MgLa4Zn in P4/mmm, Sn substituting for Mg, 1 in 4
functional: BLYP
density of states within about 0.4 eV of the Fermi energy: 1.338 states/eV per atom

Ca2MnRh3 in R-3m
functional: HISS
density of states within about 0.4 eV of the Fermi energy: 0.313 states/eV per atom
maximum local spin moment: 4.232 μ_B

orthorhombic Cu2CdAlTe4 in Fmm2
functional: BLYP
density of states within about 0.4 eV of the Fermi energy: 0.507 states/eV per atom

monoclinic Pd3NiSn6 in P2_1/c, neutral Sn-site vacancy (VSn) (next to 1 Ni, 4 Pd and 4 Sn), 40-atom cell, μi = μi(pure element)
functional: HSE06
remark: doubtful: it includes the strain energy of another functional's geometry
energy of formation: 1.35 eV

SnPt3S2Se6, free-standing 2D crystal
functional: r²SCAN+D3(BJ)
remark: doubtful
electron affinity: 4.71 eV

MgMnPd6 in I4mm
functional: PET-OMat-S (machine-learned potential)
isotropic shear modulus μ (Hill approximation): 43.44 GPa
E_Hill: 117.3 GPa
elastic constant C11: 159.3 GPa
elastic constant C12: 112.4 GPa
elastic constant C13: 118.6 GPa
elastic constant C33: 156.9 GPa

monoclinic Pt5PdTe12 in C2/m, neutral Te-site vacancy (VTe) (site 3 of 4), 36-atom cell, μi = μi(pure element)
functional: HSE06+D3(BJ)
remark: doubtful: it includes the strain energy of another functional's geometry
energy of formation: 2.48 eV

monoclinic Cd2MnSbO6 in C2/m, In-for-Cd substitution (InCd), sublattice concentration 1/8
functional: r²SCAN
remark: not the ground state
net μ_spin per cell: 17 μ_B
maximum local spin moment: 3.760 μ_B

orthorhombic La4Te7 in Cmm2, neutral La-site vacancy (VLa), lanthanum-rich, 33 atoms/cell
functional: HSE06
remark: doubtful: it includes the strain energy of another functional's geometry
energy of formation: 5.23 eV

ZrTaCo2Ni2 in Imm2
functional: HSE06
calculated energy gap: 0.00 eV

monoclinic Mg2Zn4S5Se in Cm, neutral antisite Zn on the Mg sublattice (ZnMg) (site 2 of 2), 36-atom cell, μi = μi(pure element)
functional: HSE06
energy of formation: 1.22 eV

orthorhombic Cu6Zn5Al in Cmmm, (0 1 0) surface plane, thickness t = 6.3 Å
functional: PBEsol
remark: doubtful
density of states within about 0.2 eV of the Fermi energy: 0.508 states/eV per atom

tetragonal CdZn2HgSe4 in I-4
functional: HSE06
hole effective mass (harmonic mean over directions): 0.232 m_0
excess enthalpy over a mechanical mixture of I-42m CdHg3Se4 and I-42m CdZn3Se4: -1.070 meV/atom

La2ScGe2, (100) film, about 8 Å thick (on the ordered crystal's own axes)
functional: HSE06
density of states within about 0.2 eV of the Fermi energy: 0.840 states/eV per atom

Cu4Al in P213, Pb substituting for Al, 1 in 8
functional: HSE06
density of states within about 0.4 eV of the Fermi energy: 0.183 states/eV per atom

hexagonal YSi2 in P6/mmm, (10-11) surface plane, thickness t = 15.7 Å
functional: PBEsol
density of states within about 0.2 eV of the Fermi energy: 0.514 states/eV per atom

orthorhombic RbKS in Pnma
functional: HSE06
lattice parameter a: 8.300 Å
b lattice parameter: 4.999 Å
c-axis lattice parameter: 9.505 Å

rhombohedral CaZn2TeO6 in R3
functional: PBEsol
static relative permittivity: 15.7

Pd2CuSn in P4/mmm, neutral Cu-on-Sn antisite, 32-atom cell, from the pure elements
functional: optB88-vdW
remark: doubtful: it includes the strain energy of another functional's geometry
energy of formation: 0.11 eV

rhombohedral MgNi4O8 in R-3m, Se-for-O substitution (SeO) (3-fold site), sublattice concentration 1/16
functional: optPBE-vdW
remark: not the ground state; doubtful: it includes the strain energy of another functional's geometry
energy of substitution: 1.44 eV

BaFeSi3 in I4mm
functional: r²SCAN
lattice parameter a: 4.282 Å
c-axis lattice parameter: 10.04 Å

monoclinic NbOBrI2 in C2, neutral Br-site vacancy (VBr), cell size N_atoms = 30
functional: r²SCAN+D3(BJ)-ATM
calculated widest gap in the density of states around EF: 1.099 eV
calculated occupied-unoccupied gap: 0.073 eV

orthorhombic YFe6Ga6 in Immm, neutral Ga-site vacancy (VGa) (site 3 of 3), 26-atom cell, μi = μi(pure element)
functional: PET-OMat-S (machine-learned potential)
energy of formation: 2.41 eV

tetragonal Mg5LaY2 in I4/mmm
functional: PBEsol
density of states within about 0.4 eV of the Fermi energy: 0.810 states/eV per atom

monoclinic CaBiS2Br in C2/m
functional: HSE06
calculated widest gap in the density of states around EF: 2.707 eV
calculated occupied-unoccupied gap: 2.707 eV

monoclinic Nb2CoSi2 in C2/m, (0 0 1) surface plane, thickness t = 15.9 Å
functional: r²SCAN
calculated energy gap: 0.00 eV

tetragonal LaNiCuSi2 in I-4m2, (1 0 0) surface plane, thickness t = 4.1 Å
functional: HISS
remark: doubtful
density of states within about 0.2 eV of the Fermi energy: 0.469 states/eV per atom

NiAl2 in C2/m, (100) surface, 12.8 Å film
functional: r²SCAN
remark: doubtful
density of states within about 0.2 eV of the Fermi energy: 0.504 states/eV per atom

triclinic La3NiCu3 in P-1, Fe-for-Cu substitution (FeCu) (next to 2 Cu), sublattice concentration 1/12
functional: PBEsol
density of states within about 0.4 eV of the Fermi energy: 0.784 states/eV per atom

Ra2ZrO4 in I4/mmm, (100) surface, 10.5 Å film
functional: PBEsol
ionization potential: 3.56 eV

tetragonal VW2Ge3Si3 in I4mm, (1 1 0) surface plane, thickness t = 6.8 Å
functional: HSE06
density of states within about 0.2 eV of the Fermi energy: 0.567 states/eV per atom

Ga4SiGeSe2 in I-4
functional: HSE06
ΔHf: -0.33 eV per atom